DFT results

Ca1 O6 Pb1 Zr2 (Pmm2) was studied in mBJ, where its mean electron mass equals 0.86 m_e.